DFT results

Crystal  Space group  Theory  Result
ZnFe2(SO4)4·14H2O  P-1  r2SCAN+U+rVV10  enthalpy of formation -1.28 eV atom⁻¹
BiCrTaO6  Cmm2  r2SCAN+U  CBM effective mass 0.92 m_0
V4O3F9  P1  r2SCAN+U  net magnetization 0.19 Bohr magnetons per atom
Mg2AgIn  P4/mmm  r2SCAN meta-GGA  Re εr at 633 nm wavelength -25; imaginary relative permittivity (2nk) at 633 nm 20